DFT results

intermetallic MnFe15 (No. 221), neutral point defect V_Fe (site 2 of 4), 32-atom cell
functional: r2SCAN
electronic DOS in a window of about ±0.4 eV centered on the Fermi energy: 0.758 states/eV per atom
electron spin polarization in an energy window around EF: -58.41 %
M_tot per cell: 84.09 μ_B
highest spin magnetic moment among all atomic sites: 3.390 μ_B

beta-FeB4O7, point defect Cu_Fe, 1 in 4
functional: r2SCAN
lattice parameter a: 10.83 Å
unit-cell edge length b: 6.547 Å
c-axis lattice parameter: 5.164 Å
doped-site bond distance d_avg, averaged over the 5 nearest neighbours: 2.083 Å
relative change in volume per atom: -0.596 %

Bi3AsS3 (010) surface (No. 11), 6.2 Å film
functional: LDA
remark: doubtful: it includes the strain energy of another functional's geometry
surface energy γ: 0.7 J m⁻²

yttrium platinum gallium germanide (YPt2GaGe) (No. 129)
functional: SevenNet-l3i5 (machine-learned potential)
remark: doubtful: it relaxed to a cell whose proportions differ from the given one's by over 8%
min. optical phonon freq. at Γ (imag. as negative): 39.45 cm-1

intermetallic PtNiCu2 (No. 139), point defect Zn_Ni, 1 in 8
functional: PET-OMat-S (machine-learned potential)
energy of substitution: -0.9 eV

Sc6In2O (Fm-3m), Cd substituting for In, 1 in 8
functional: PBEsol
energy of substitution: 0.5 eV

AlB2-type HfB2 (10-11) surface, 14.9 Å film
functional: r2SCAN
electronic DOS in a window of about ±0.2 eV centered on the Fermi energy: 0.170 states/eV per atom

NiPS (P21/c)
functional: MACE-MPA-0 (machine-learned potential)
min. optical phonon freq. at Γ (imag. as negative): 109.1 cm-1

Sr3Zr2RuO9 (P4/mmm)
functional: HSE12s
electronic DOS in a window of about ±0.4 eV centered on the Fermi energy: 0.002 states/eV per atom
highest spin magnetic moment among all atomic sites: 1.292 μ_B

intermetallic PtNi2Al3 (10-10) surface (No. 164), 7.2 Å film
functional: TM
electron work function: 4.6 eV

ZrTiF6 (R-3m)
functional: EV93
electronic DOS in a window of about ±0.4 eV centered on the Fermi energy: 0.477 states/eV per atom
highest spin magnetic moment among all atomic sites: 1.418 μ_B

YAcSr2O4I2 (No. 38)
functional: r2SCAN
V/N: 24 A^3/atom